Calculated properties

At the r2SCAN meta-GGA level, Ba3LuRuIrO9 (P63mc) shows a magnitude of CQ(Ru) of 27.1 MHz and a highest Ru NQR frequency of 8.09 MHz. According to r2SCAN meta-GGA, TaCrB3 (#63) has a magnitude of CQ(Cr) of 8.58 MHz and a highest Cr NQR frequency of 4.83 MHz. At the r2SCAN+rVV10 level, BaRuSi (#63) shows a magnitude of CQ(Ru) of 111 MHz, a highest Ru NQR frequency of 33.2 MHz, an electric field gradient (EFG) Vzz at silicon nuclei of 2.07 ×10²¹ V/m² and an asymmetry parameter η of the Si EFG tensor of 0.05. According to r2SCAN meta-GGA, Zr2TiZn5 (#139) has a magnitude of CQ(Ti) of 18.7 MHz and a highest Ti NQR frequency of 4.02 MHz.